With DFT (r2SCAN), we obtain for the (110) surface of RuCuAl2 (Cmme) (4.3 Å film) a work function of 4.72 eV. With DFT (PBEsol), we obtain for a Vac_Te (q = 0) center (site 2 of 5) in Bi4P2Te5Se (P3m1, No. 156) (36-atom host supercell) a mean outward shift of the defect site's first shell of neighbours of -0.211 Å and a largest shift of a host atom of 0.239 Å. With DFT (PBEsol), we obtain for a C_N center in ZrAlN2 (P-3m1, No. 164) (25% C doping) a density of states within about 0.4 eV of the Fermi level of 0.216 states/eV per atom. With DFT (PBEsol), we obtain for a Co_Ag (q = 0) center in CoAgAl2 (P4/mmm, No. 123) (biaxially strained by -2.4% in the (001) plane (ordered-cell indices), supercell of 32 atoms) (remark: doubtful) a net spin moment of the cell of 2.348 μB. Calculations on MnCoNi6 (P4/mmm) with DFT (PBEsol) yield a density of states within about 0.4 eV of the Fermi level of 1.154 states/eV per atom, a spin polarisation near the Fermi level of -47.63 % and a largest spin moment on one atom of 3.156 μB. With PBE+D3(BJ), we obtain for a sheet of WMoSe4 (Pmma) (2 layers) an ionization potential of 5.00 eV. With DFT (PBEsol), we obtain for a Va_O (q = 0) center (3-fold site) in MgV2O6 (Amm2, No. 38) (36-atom host supercell) (remark: doubtful: the moment doesn't fit the electron count, so bands are partly filled on this k-mesh) a theoretical widest gap near the Fermi level of 1.618 eV and a theoretical gap between filled and empty levels of 0.000 eV. With hybrid DFT (HSE06), we obtain for the (110) surface of zinc-blende AlP (F-43m) (9.6 Å film) an ionization potential of 6.21 eV. Calculations on the (11-20) surface of Na6SbBi (P-6m2) (5.4 Å film) with PBE+D3 yield an ionization potential of 2.53 eV. With PW91, we obtain for a (001)-cut slab of Fe2Co (~12 Å thick ({110} of the parent cubic lattice), outermost Fe replaced by Ru) a net magnetic moment of 1.51 μB per atom. Calculations on TiTaSi4 (F222, No. 22) with DFT (PBE) yield a lattice constant a of 4.824 Å, a lattice constant b of 8.349 Å, a lattice constant c of 8.626 Å, a density of 6.522 g/cm³, a mean distance to the nearest neighbour of 2.550 Å and a shortest distance between two atoms of 2.530 Å. Calculations on TiSnS2Se2 (P2/m, No. 10) with PBE+D3(BJ) yield a formation energy of -0.78 eV per atom. With DFT (r2SCAN), we obtain for a (1 0 0) slab of Ga2AlSb3 (I-4m2, No. 119) (t_film = 6.6 Å) an ionization potential of 4.94 eV. Calculations on AlGa2Nb3N8 (Pm, No. 6) with DFT (LDA) yield a mean electron effective mass of 0.89 electron masses. Calculations on a (11-20) slab of MgZnO2 (P3m1, No. 156) (t_film = 4.9 Å) with DFT (PBE) yield an electron affinity of 3.41 eV. With DFT (PBEsol), we obtain for a (010) film of TaW (about 9 Å thick ({110} on the underlying cubic axes), with Nb for the outermost Ta) a mean distance to the nearest neighbour of 2.717 Å, a height between the outermost atoms of 6.907 Å and a distance from a replaced site to the nearest atom of the rest of the film of 2.772 Å. With DFT (LDA), we obtain for a neutral Nb vacancy in Ta2NbC3 (P-3m1) (24-atom cell) a mean outward shift of the defect site's first shell of neighbours of 0.030 Å and a largest shift of a host atom of 0.102 Å. With HSE06@PBE, we obtain for a 2D form of MoSSe (Pnma, No. 62) (layer count 4) a theoretical smallest direct gap of 1.855 eV. Calculations on a (0 0 1) slab of WMoC (P21212, No. 18) (t_film = 6.0 Å) with DFT (r2SCAN) yield a work function of 4.35 eV. With DFT (PBEsol), we obtain for a (0 0 1) slab of W2C (Pbcn, No. 60) (t_film = 10.4 Å) a work function of 4.03 eV. Measurements on W2C (phase not stated) find a work function of 3.85 eV (polycrystal, carburised W wire, phase presumed W2C, Richardson constant A = 0.35 A/cm2/K2, thermionic emission). With DFT (r2SCAN), we obtain for a neutral Li interstitial in SnPtSSe3 (P3m1) (24-atom cell) a density of states within about 0.4 eV of the Fermi level of 0.187 states/eV per atom. Calculations on a Vac_Ta (q = 0) center in Li2TaNbO6 (R3, No. 146) (40-atom host supercell) with DFT (PBEsol) yield a mean outward shift of the defect site's first shell of neighbours of 0.324 Å and a largest shift of a host atom of 0.531 Å. Calculations on a neutral N interstitial in Re2N (P63/mmc) (24-atom cell) with DFT (r2SCAN) yield a density of states within about 0.4 eV of the Fermi level of 0.367 states/eV per atom. With PET-OMat-S (machine-learned potential), we obtain for a (1 0 0) slab of CoNiB2 (Pmn21, No. 31) (t_film = 8.9 Å) a surface energy of 2.70 J/m². With DFT (PBE), we obtain for IrRhNiAl3 (P4mm, No. 99) (remark: doubtful: the average over energy may be far from the value at the Fermi level itself, and can even change the other way) a density of states within about 0.4 eV of the Fermi level of 0.384 states/eV per atom. Calculations on a 2D form of ZrSn2S6 (C2/m, No. 12) (layer count 2) with rev-vdW-DF2 yield a theoretical band gap of 0.76 eV. With DFT (PBEsol), we obtain for Fe3Co4 (I4mm, No. 107) a density of states within about 0.4 eV of the Fermi level of 0.959 states/eV per atom, a spin polarisation near the Fermi level of -58.60 % and a largest spin moment on one atom of 2.636 μB. With DFT (PBE), we obtain for Ga substituting for Ge (site 2 of 4) in Si2GeN4 (P1) (1 in 4) a lattice constant a of 5.773 Å, a lattice constant b of 7.980 Å, a lattice constant c of 8.012 Å, a mean distance from the doped site to its 4 nearest neighbours of 1.899 Å and a change in volume per atom of 0.868 %. With MACE-MPA-0 (machine-learned potential), we obtain for a Vac_Si (q = 0) center in In2Si2O7 (C2/m, No. 12) (33-atom supercell, referenced to the pure elements) a formation energy of 14.63 eV. Calculations on a (11-20) slab of MgZnSe2 (R3m, No. 160) (t_film = 6.2 Å) with PBE+D3 yield an ionization potential of 5.69 eV. With DFT (r2SCAN), we obtain for a (1 0 0) slab of SnSi2Ge3 (I-4m2, No. 119) (film thickness: 6.1 Å, termination: H) a distance between the film's outermost nuclei other than H of 4.137 Å and a shortest distance between two atoms other than H of 2.378 Å. Calculations on As substituting for Se (site 3 of 3) in TiMo3Se3Te5 (P3m1) (1 in 9) with MACE-MPA-0 (machine-learned potential) (remark: doubtful: it includes the strain energy of another functional's geometry) yield a substitution energy of 1.25 eV.